Simulation summary

## amorphous Ga-Zn-O with Ga:Zn = 1:5, Ga atom (with a share of the trapped electrons; neighbours O at 1.91, 1.97 and 1.97 Å; nearest metal Zn at 2.44 Å; 1.59 Å from the defect) at an O vacancy (charge 0; the missing O was bonded to 1 Ga and 3 Zn; nearest metals Ga at 1.6 Å, Zn at 1.7 Å, Zn at 2.6 Å, Zn at 2.8 Å and Ga at 3.2 Å)
r2SCAN meta-GGA results
remark: a learned potential made the glass
gain of s electrons in the atom's sphere (relative to the same atom without the defect): 0.12

## O interstitial defect in the vicinity of the orthorhombic Hf0.5Zr0.5O2(100)/a-SiO2 interface, 0.4 Å into the orthorhombic Hf0.5Zr0.5O2 from interface 2, bonded to 1 Hf + 1 Si + 1 Zr at charge +2, bonded to 1 Hf + 1 Si + 1 Zr at charge -2
r2SCAN meta-GGA results
remark: one site in one model; shallow levels aren't counted; its rebonding leaves an atom further out short of a bond; the defect moves or rebonds away from this site; its depth differs with its charge
stable charge with the Fermi level at the VBM of orthorhombic Hf0.5Zr0.5O2: 2 e
stable charge with the Fermi level at the CBM of orthorhombic Hf0.5Zr0.5O2: -2 e

## reconstructed clean monoclinic HfO2(001) after O → 2 Br replacement at a density of 0.9 per nm², recoil ejection of HfBr from the surface, kick along the outward normal to the group HfBr as a whole with ligands that it shared with its neighbours, which has 5 Hf-O and 2 Br-Hf bonds to the surface and whose Hf lies 1.92 Å below the highest atom, 1.06 nm² cell at 0 K
r2SCAN meta-GGA results
mean Bader charge of the O bonded to it (before the kick): -1.27 e

## amorphous Ga-Zn oxide (Ga:Zn = 2:1), Ga atom (bonded to 4 O; 3.82 Å from the defect) at interstitial H (charge -1; as a hydroxyl; nearest metals Ga at 2.4 Å, Zn at 2.5 Å, Zn at 2.6 Å, Zn at 2.6 Å and Ga at 2.7 Å)
HSE06 on r2SCAN geometries results
remark: such values missed their lab check; a learned potential made the glass; metals trap two of the electrons; includes a lasting rearrangement of the glass
quadrupole coupling C_Q of ⁷¹Ga: -18.9 MHz

## monoclinic ZrO2 (P21/c), Hf on Zr's site next to Ta on Zr's site, charge 0, spin 1/2, about C1 symmetry, nucleus: O with 1 Ta at 2.01 Å and 2 Zr at 2.10 to 2.16 Å, 2.01 Å from the atom with the most spin
HSE06 hybrid DFT results
net p spin on the atom (in its PAW sphere): -0.003 electrons

## layered hexagonal AlN alloyed with In and Y (4.17% and 4.17% of the cation sublattice, respectively), flat layers imposed, stress-free, one quasi-random Al44In2Y2N48 cell
DFT-LDA results
remark: not checked against measurements
lattice constant a: 3.323 Å
lattice constant c: 4.194 Å

## α-alumina, calcium–copper defect pair (Ca(Al)–Cu(i)), charge +2, spin 1, about C1 symmetry, nucleus: Cu with 6 O at 1.87 to 1.92 Å and 1 Al at 2.27 Å, part of the defect and with the most spin
PBEsol on HSE06 geometries results
net spin on the atom (in its Voronoi cell): 0.871 electrons

## isolated Zn adatom at the A-type step (square microfacet) of Os(0001)
r2SCAN+rVV10 results
remark: this method missed its lab check on barriers
hopping barrier on the upper terrace: 0.101 eV
hopping barrier along the step's foot: 0.600 eV
barrier for descending the step by a hop, from its upper edge: 0.044 eV
Ehrlich-Schwoebel barrier by a hop (descent saddle less terrace saddle): -0.011 eV

## AlN (aluminum nitride), aluminum-site hafnium (Hf(Al)), net spin 1 μB at charge 0 and 2 μB at charge -1
r2SCAN meta-GGA results
remark: the spin is unsure
mass-weighted displacement ΔQ between the charge states (0/-1): 2.32 amu^½ Å
largest displacement of an atom between the charge states (0/-1): 0.14 Å

## adsorbate-free TiN(100), etch step *NH2 + *NH → *N + NH3(g) (NH3 forming from NH2 and a neighbouring NH; once the site has reacted with 3 HF), 1.16 nm² cell
RPBE//r2SCAN+rVV10 results
remark: not checked against measurements; a higher saddle may lie on the way; its electronic state is in doubt; the initial surface may have a lower form; the reference surface relaxed to a lower form; the saddle covers only a later part of the step; the saddle covers only part of the step
reverse barrier (from the adsorbed products): 1.59 eV

## conversion of adsorbed CHC(O)O and adsorbed oxygen into adsorbed CC(O)O and adsorbed OH on Rh(100)
RPBE//rev-vdW-DF2 results
activation barrier from the separately adsorbed reactants: 0.84 eV

## aqueous cleavage of the Si-O bond of Si(OH)3-OB(OH)3⁻ (a cluster model of borosilicate glass) by HF with HCl, 3 further explicit waters, etchant at 1 mol/L, its parts already together, associative path
ωB97M-V/SMD//B3LYP-D4 results
remark: this method missed its lab check; the change with temperature is unreliable
Gibbs energy barrier at 80 °C (largest rise from the reactants or any minimum reached first): 41.2 kJ/mol
log10 of the Eyring rate per bond in s⁻¹ (80 °C, 1 mol/L of preassociated etchant): 6.8

## tetragonal strontium titanate, titanium-site technetium (Tc(Ti)), net spin 3 μB at charge 0 and 2 μB at charge -1
DD-r2SCAN results
remark: depends on the cell's size; may include a distortion of the host itself; from an extrapolated curve; such values missed their lab check
relaxation energy (charge -1, from the geometry of charge 0): 0.51 eV
Huang Rhys factor (charge -1, from the geometry of charge 0): 12

## amorphous Ga-Zn-O with Ga:Zn = 1:2, Ga atom (neighbours O at 1.82, 1.89 and 1.90 Å; H at 1.56 Å; nearest metal Zn at 2.83 Å; 1.56 Å from the defect) at interstitial H (charge -1; as H on metal; nearest metals Ga at 1.6 Å, Ga at 2.4 Å, Zn at 3.0 Å, Zn at 3.2 Å and Zn at 3.3 Å)
r2SCAN meta-GGA results
remark: such values missed their lab check; a learned potential made the glass; usually not the lowest form at this charge; includes a lasting rearrangement of the glass
quadrupole coupling C_Q of ⁷¹Ga: 24.9 MHz
field-gradient asymmetry η: 0.72

## BPSG with an atomic ratio B:P:Si = 3:2:14 (modeled as Si28B6P4O75), reaction P=O + H2 → P(H)-OH of one molecule with one P=O bond, at one 1.45 Å bond picked as typical, with the attacked P bonded to O at 1.45, O at 1.57, O at 1.57 and O at 1.58 Å, and the double bond's O to 1 P
transition-state theory on r2SCAN+rVV10 results
remark: not checked against measurements; the glass is a bond-switching model; no tunnelling or back reaction
log10 of the prefactor in s⁻¹ (including the zero-point term, 900 °C): 10.8

## B* on Al/Ru-terminated RuAl(110), 1.3 B atoms/nm², most stable site
rev-vdW-DF2 results
largest displacement of a host atom: 0.07 Å
strain energy of the host lattice: 0.07 eV

## α-cristobalite SiO2(101) with 4.9 single silanols per nm², Zr atom (in C12H29O4Zr; bonded to 4 O, and to 2 O of the surface) of reacted Zr(OiPr)4 (turned into C12H29O4Zr (with H from the slab, on O)), coverage 0.61 per nm²
r2SCAN ΔSCF on r2SCAN+rVV10 geometries results
remark: its lab check passed, but had no case like this; its calibration, in a metal, may not carry over; other products may be lower; less sure for a transition metal in a compound
core-level Zr 3d5/2 binding energy (from the vacuum level of the adsorbate-free surface, calibrated to one measured line): 186.65 eV

## Ru(10-10) with O at the transition state for inward diffusion, the most weakly bound atom of an adsorbed layer of 10.1 O atoms/nm² (7 per cell), with the others left on the surface, between its most stable site up to 2.15 Å deep and that 2.15 to 4.3 Å deep
rev-vdW-DF2 results
remark: the saddle leads to a state with another adatom moved
largest displacement of a host atom (in the cell, from all its O atoms together): 0.65 Å
strain energy of the host lattice (in the cell, from all its O atoms together): 3.62 eV

## reaction Hf(N(CH3)2)3Cp(g) + (CH3)3CNH2(g) → HfN(s) + CpH(g) + CH3C(CH2)CH3(g) + 5/2 HN(CH3)2(g) + 1/2 CH3NCH2(g)
RPBE//rev-vdW-DF2 results
remark: this method missed its lab check, putting depositions too far uphill
electronic reaction energy: 0.48 eV
reaction free energy with each gas at 1 bar (200 °C): -1.93 eV
reaction free energy with each gas at 1 bar (300 °C): -2.39 eV
reaction free energy with each gas at 1 bar (400 °C): -2.84 eV

## pair of neutral Co and Sb atoms in vacuum, lowest electronic state found, head-on collision, by centre-of-mass energy
scalar-relativistic CCSD(T) results
remark: not checked against measurements
distance of closest approach (at 3 eV): 1.789 Å
distance of closest approach (at 10 eV): 1.590 Å
distance of closest approach (at 30 eV): 1.368 Å

## In2O3 in the amorphous phase, O atom (bonded to 4 In at 2.10 to 2.54 Å), defect-free, quenched sample 5
LAK on r2SCAN geometries results
remark: such values missed their lab check; a learned potential made the glass
quadrupole coupling C_Q of ¹⁷O: 3.14 MHz

## thermal ALD of CoSi2 on Co/Si-terminated CoSi2(110) using Co2(CO)8, SiH4 and H2 in sequence, doses: 10 Pa for 2 s then 100 Pa for 10 s then 100 Pa for 10 s, with 5 s purges
a mean-field microkinetic model on r2SCAN+rVV10//rev-vdW-DF2 (worse than guessing on published processes) results
remark: this model missed its lab check; growth from the precursor alone may be false; the model has no sink for the precursor's carbon, so any that stays limits growth; unlimited, CVD-like growth from an endless supply of gas, with solid C favoured; the amount may depend on the film's assumed reach
net Co growth per cycle (200 °C): 31 atoms/nm²
net Si growth per cycle (200 °C): 61 atoms/nm²
net Co growth per cycle (300 °C): 42 atoms/nm²
net Si growth per cycle (300 °C): 83 atoms/nm²
net Co growth per cycle (400 °C): 110 atoms/nm²
net Si growth per cycle (400 °C): 220 atoms/nm²

## Sr5Ti4O13:La,Na (RP structure, 2 La_Sr and 2 Na_Sr per 2 f.u.), lowest arrangement found, stress-free, space group P1, the ideal Ruddlesden-Popper cell's axes a ≤ b
r2SCAN+rVV10 results
remark: not checked against measurements; its symmetry isn't settled; includes local shifts around the defects
mean polar displacement of Ti along a: 0.001 Å
mean polar displacement of Ti along b: 0.001 Å
mean polar displacement of Ti along c: 0.003 Å
ionic polarization from formal charges: 0.4 μC/cm²

## SiH3CH3* dissociation to SiH2CH3* + H* on the (10-12) face of Si-terminated TaSi2 carrying 7.9 CH3O per nm², 1.53 nm² cell
r2SCAN+rVV10//rev-vdW-DF2 results
remark: the same calculation in rev-vdW-DF2 missed its lab check on clean surfaces' barriers; the surface itself rearranges; the layer rearranges into a higher form than its reference, and a lower one may exist; an adsorbed state may be short-lived; the layer rearranges into a lower form than its reference; the layer has a lower arrangement that the search missed; counts from the reactant's rearranged layer; the top may be too high, as its layer is in a higher form than the reactant's; the search may have missed a lower arrangement of the layer; may include a further rebuilding of the surface; the barrier may be far too high, as the top wasn't joined to the reactant; no saddle, as the path falls straight to the products
energy of the proposed path's top above the separately adsorbed products: 0.50 eV